Computed values

At the BEEF-vdW on rescaled rev-vdW-DF2 geometries level, inward diffusion of O at the Si-terminated Mo3Si(110) surface (the most weakly bound atom of an adsorbed layer of 10.3 O atoms/nm² (7 per cell), with the others left on the surface, from its most stable site on the surface to that up to 2.15 Å deep) (remark: not checked against measurements) shows an overall activation energy (no ZPE) of 2.10 eV.
At the r2SCAN level, an O atom (bonded to 2 In, 1 Ga and 1 Zn; to 1 In, 1 Ga and 1 Zn without the defect; 3.90 Å from the defect) at an O vacancy holding one H (charge -1; as H on metal; the missing O was bonded to 2 Ga; nearest metals Ga at 1.9 Å, Ga at 2.3 Å, Zn at 2.6 Å, Ga at 2.9 Å and Zn at 3.0 Å) in non-crystalline In–Ga–Zn oxide with [In]:[Ga]:[Zn] = 1:4:1 (remark: such values missed their lab check; a learned potential made the glass; metals trap two of the electrons, and in HSE06 such forms are almost never as stable as charge +1; the sign means little, as η is near 1) shows a ¹⁷O quadrupolar coupling constant C_Q of -3.44 MHz and an EFG asymmetry parameter η of 0.94.
According to HSE06-D3(BJ)//r²SCAN+rVV10, the ligand transfer F* + SiCl(CH3)3 → Cl* + SiF(CH3)3, which hands Cl to a top Hf atom (originally bonded to 5 F and 3 O) on fluorinated monoclinic HfO2(-111), with 18.3 F per nm² (1.31 nm² cell) (remark: not checked against measurements; a surface atom is also pulled from its site; the product has a lower form; the starting site has a lower form; the surface is metastable, as it has a lower form) has a reaction energy from the separated reactants to the separated products of 0.40 eV and a reaction energy of the product desorption step of 0.44 eV.
According to HSE06, an adatom of F on free-standing monolayer 2H-WTe2 (remark: such sites, shapes and spins missed their lab check) has a h_F above the outer atomic plane (q = 0) of 1.64 Å, a Bader (QTAIM) charge of the F atom, q = 0 of -0.75 e, a total spin magnetization for charge state -1 of 0.0 μ_B, a nearest-neighbor F–Te distance in charge state -1 of 2.59 Å, a h_F above the outer atomic plane (q = -1) of 1.62 Å and a Bader (QTAIM) charge of the F atom, q = -1 of -0.83 e.
According to harmonic transition-state theory on optB88-vdW//rev-vdW-DF2, the dissociation of adsorbed Cp2MoH2 into adsorbed CpMoH2 and Cp on the Mo(110) surface bearing 11.4 H per square nanometre (1.75 nm² cell) (remark: the same calculation in rev-vdW-DF2 missed its lab check on clean surfaces' barriers; an adsorbate's ring lies on the surface, and has nearly left its metal; an adsorbed state may be short-lived; may be too fast, as any rise to the separated fragments isn't counted) has a log10 k_fwd (s⁻¹) at 200 °C of 10.6, a log10 k_fwd (s⁻¹) at 300 °C of 10.9 and a log10 k_fwd (s⁻¹) at 400 °C of 11.1.
At the PBEsol (partly with r²SCAN force constants) + T-matrix and Boltzmann transport level, H substituting for P in zinc-blende boron monophosphide [F-43m, No. 216] (charge +2, H relaxed off the site, no free-carrier scattering) (remark: the same calculation in r2SCAN missed its lab check on dopants that give free carriers; rough, as it's largely extrapolated to long waves; from a small supercell, whose images affect the defect strongly) shows a phonon heat conductivity for 1 × 10²¹ defects per cubic centimeter at 300 K of 39.3 W/(m K).
At the PBEsol level, a 5-atom Pd cluster on bare RuAl(110) (lowest heaped or upright form) shows a minimum Pd–Pd distance within the cluster of 2.65 Å, a closest contact with a surface Al atom of 2.43 Å, a net Bader charge of the cluster of -1.70 e, a Σm_Hirshfeld over the cluster atoms (spin only) of 0.0 μ_B and an E_adh (vs. isolated cluster at its as-adsorbed geometry, positive if bound) of 11.25 eV.
According to r2SCAN, a substitutional Au impurity in cubic diamond (carbon) (net spin 2 μB at charge +1 and 3 μB at charge 0) (remark: the spin is unsure; such values missed their lab check) has a reorganization energy in charge state +1, from the optimized geometry of charge state 0 of 0.15 eV, a Huang–Rhys factor on the q = +1 potential energy surface, starting from the q = 0 structure of 4.2, a ħΩ (charge +1, +1/0 configuration coordinate) of 35 meV, a reorganization energy in charge state 0, from the optimized geometry of charge state +1 of 0.15 eV, a Huang–Rhys factor on the q = 0 potential energy surface, starting from the q = +1 structure of 4.4 and a ħΩ (charge 0, +1/0 configuration coordinate) of 34 meV.
According to r²SCAN+rVV10 with HSE06 band edges, Fe at an interstitial site in zinc-blende gallium(III) antimonide [F-43m, No. 216] (remark: an unsure finite-size correction; a lower state may be missing) has an E_ZPL (hole capture, initial charge 0) of 0.71 eV.
According to rev-vdW-DF2, outward migration of N at the C54-phase TiSi2(131) surface with mixed Si/Ti termination (axes a < b < c, the most weakly bound atom of an adsorbed layer of 9.5 N atoms/nm² (7 per cell), with the others left on the surface, from its most stable site up to 2.15 Å deep to that on the surface) (remark: not checked against measurements; the layer reconstructs the surface, and other reconstructions may be lower; a lower route may have been missed) has an overall activation energy (no ZPE) of 2.03 eV, a ΔZPE‡ of -0.03 eV and a pre-exponential factor k_0 of the rate coefficient at 300 °C of 8.2e+12 s⁻¹.
According to r²SCAN+rVV10//rev-vdW-DF2, the reaction HI* → H* + I* on Si-terminated tetragonal MoSi2(112) precovered with 6.5 I per nm² (1.24 nm² cell) (remark: the same calculation in rev-vdW-DF2 missed its lab check on clean surfaces' barriers; the surface itself rearranges; the layer has a lower arrangement that the search missed) has an E_TS − E_IS, with the adsorbed reactant as initial state of 0.42 eV.
According to r2SCAN, interstitial Cu at the Σ3 (112)[1-10] symmetric tilt grain boundary in rock-salt TiN (one solute atom per 0.88 nm²) (remark: not checked against measurements) has a segregation energy at the most stable site, relative to an interstitial site in bulk TiN (negative = favourable) of -5.89 eV.
At the r²SCAN+rVV10 level, the etch step (*O)SiF3 + HF(g) + HF(g) → *OH + HF(g) + SiF4(g) (HF breaking the last Si-O back bond, with a second HF as the proton's relay; once the site has reacted with 2 HF) on α-quartz SiO2(10-10) with 7.6 vicinal silanols per nm² (1.31 nm² cell) (remark: this method missed its lab check on barriers; a higher saddle may lie on the way; the saddle covers only a later part of the step) shows a barrier height ΔE‡ above the adsorbed pre-reaction complex of 1.52 eV and an E_TS (relative to separated reactants) of 0.28 eV.
At the LAK on r²SCAN geometries level, an O atom (bonded to 2 In and 1 Ga; 3.93 Å from the defect) at an O vacancy holding two H (charge +2; as one H on metal and a hydroxyl; the missing O was bonded to 3 Ga; nearest metals Ga at 1.9 Å, Ga at 2.0 Å, Ga at 2.4 Å, In at 3.3 Å and Ga at 3.3 Å) in amorphous In-Ga oxide (In:Ga = 1:1) (remark: such values missed their lab check; a learned potential made the glass) shows a ¹⁷O quadrupolar coupling constant C_Q of 5.45 MHz.
At the ωB97M-V/SMD//B3LYP-D4 with no outer waters level, the solution-phase equilibrium C6H15NO3 + [Zn(H2O)6]²⁺ ⇌ [Zn(C6H15NO3)(H2O)2]²⁺ + 4 H2O (solvent: water) (ligand, in any protonation state: triethanolamine) (remark: this method missed its lab check; the method's mean absolute error on like measurements is 9.3 log units) shows a log10 of the complex formation constant at 25 °C of 9.7 and a ΔG°_rxn(25 °C) of -55.3 kJ mol⁻¹.
At the ωB97M-V/SMD//B3LYP-D4 level, the cleavage of the Ge–O bond by H2O2 (O–O bond retained) in water for the Ge(SiH3)3-OH cluster model of SiGe (3 further explicit waters, etchant at 1 mol/L, direct path with no adduct) (remark: this method missed its lab check) shows an electronic complexation energy (reactant complex minus separated reactants) of -34.0 kJ mol⁻¹, an electronic energy of the transition state relative to the separated reactants (Ge-O forms, Ge-O breaks and 4 H transfers) of 44.6 kJ/mol and an electronic energy of the post-reaction complex with respect to the separated reactants of -36.1 kJ mol⁻¹.